{"compound": "Ni2MgGe", "space_group": "Fm-3m", "system": "on the lattice of Ni2MgSn", "method": "PBEsol", "net magnetic moment μ [μB per atom]": 0.00}
{"compound": "Cs₄Cr₂S₅", "space_group": "Cm, no. 8", "method": "LDA", "net magnetic moment μ [μB per atom]": 0.55}
{"compound": "K₄NiCo₂O₆", "space_group": "C2/m, no. 12", "method": "r2SCAN", "net magnetic moment μ [μB per atom]": 0.00}
{"compound": "SrPbZrRuO₆", "space_group": "Pmmm, no. 47", "system": "fixed BaSrZrRuO₆ cell", "method": "r2SCAN", "remark": "doubtful", "net magnetic moment μ [μB per atom]": 0.20}
{"compound": "Tl₂MnAlO₄", "space_group": "Imma, no. 74", "method": "PBE+U", "net magnetic moment μ [μB per atom]": 0.00}
{"compound": "β-FeB", "space_group": "Pnma, no. 62", "system": "biaxial ε_∥ = -2%, (001) plane", "method": "revPBE", "net magnetic moment μ [μB per atom]": 0.61, "expt.": "unstrained FeB (FeB type, Pnma): saturation moment per atom = 0.56 μB (bulk magnetic measurements)"}
{"compound": "TiReSSe₃", "space_group": "P3m1, no. 156", "system": "fixed NbReSSe₃ cell", "method": "PBE+D3(BJ)", "net magnetic moment μ [μB per atom]": 0.05}
{"compound": "Ni₂Cu₃Al", "space_group": "Pm, no. 6", "method": "PBEsol", "net magnetic moment μ [μB per atom]": 0.07}